{"formula": "ordered Hf0.5Zr0.5O2", "sg": "#7", "case": "strontium–tantalum complex (Sr(Hf)–Ta(Hf)), polar orthorhombic phase, Hf and Zr in alternate (001) planes, charge 0, spin 1/2, about C1 symmetry, nucleus: Zr with 7 O at 2.01 to 2.33 Å, 2.1 Å from the atom with the most spin", "xc": "DD-PBE0 on HSE06 geometries", "remark": "this charge is never the stable one; the isotropic part is numerically unsure by about 3 MHz; the isotropic part lacks core polarization", "isotropic ⁹¹Zr hyperfine coupling a [MHz]": 13.8}
{"formula": "monoclinic zirconium dioxide", "case": "germanium–germanium complex (Ge(Zr)–Ge(Zr)), charge +1, spin 1/2, about Ci symmetry, nucleus: Zr with 7 O at 2.04 to 2.29 Å, 4.81 Å from the atom with the most spin, mean of 2 alike", "xc": "PBEsol on HSE06 geometries", "remark": "the isotropic part is numerically unsure by about 3 MHz; the isotropic part lacks core polarization", "isotropic ⁹¹Zr hyperfine coupling a [MHz]": 0.49}